{"formula": "CsRbB11C", "sg": "P4mm, #99", "xc": "DFT (r2SCAN)", "contribution of boron p states to the DOS at the Fermi energy [per eV per atom of any kind]": 0.148}